At the HSE06+D3(BJ) level, Au4Se4Br3Cl (space group P1, #1) shows a transverse wave speed c_T in a polycrystalline solid of 1.300 km s⁻¹ and a θ_D from the mean sound velocity of 145.4 K.
According to SevenNet-l3i5 (machine-learned potential), La4BiSbO4 (space group Cmmm, #65) has a transverse wave speed c_T in a polycrystalline solid of 1.813 km s⁻¹ and a θ_D from the mean sound velocity of 211.5 K.
At the PBEsol level, Ga3NP2 (space group Imm2, #44) shows a transverse wave speed c_T in a polycrystalline solid of 3.648 km s⁻¹ and a θ_D from the mean sound velocity of 471.1 K.
According to PBEsol, K2TeO3 (space group Cc, #9) has a transverse wave speed c_T in a polycrystalline solid of 1.883 km s⁻¹ and a θ_D from the mean sound velocity of 231.9 K.
At the PET-OMAD-S (machine-learned potential) level, Ta2PdRh3Al2 (space group I4mm, #107) shows a transverse wave speed c_T in a polycrystalline solid of 2.888 km s⁻¹ and a θ_D from the mean sound velocity of 394.5 K.
According to PET-OMAD-S (machine-learned potential), ordered ScSb0.25As0.75 (space group Pm-3m, #221) has a transverse wave speed c_T in a polycrystalline solid of 2.916 km s⁻¹ and a θ_D from the mean sound velocity of 349.6 K.
At the PBEsol level, La2O3 (space group R-3c) shows a transverse wave speed c_T in a polycrystalline solid of 2.574 km s⁻¹ and a θ_D from the mean sound velocity of 332.8 K. As measured, La2O3 (P-3m1) has a Debye temperature of 433 K.
According to r2SCAN, ordered Ge0.25Si0.75 (space group Fmm2, #42) has a transverse wave speed c_T in a polycrystalline solid of 4.107 km s⁻¹ and a θ_D from the mean sound velocity of 485.4 K.
At the HSE06 level, Ge2Sn4SiC (space group Amm2, #38) shows a transverse wave speed c_T in a polycrystalline solid of 2.618 km s⁻¹ and a θ_D from the mean sound velocity of 296.4 K.
At the HSEsol level, Co3Ir3Ni2Si4 (space group I-42m, #121) shows a transverse wave speed c_T in a polycrystalline solid of 2.664 km s⁻¹ and a θ_D from the mean sound velocity of 382.3 K.
According to HISS, Na2Ga2TeSe3 (space group C2, #5) has a transverse wave speed c_T in a polycrystalline solid of 1.678 km s⁻¹ and a θ_D from the mean sound velocity of 184.7 K.
At the PBEsol level, CsRbAg2BrCl3 (space group Cm, #8) shows a transverse wave speed c_T in a polycrystalline solid of 1.198 km s⁻¹ and a θ_D from the mean sound velocity of 127.7 K.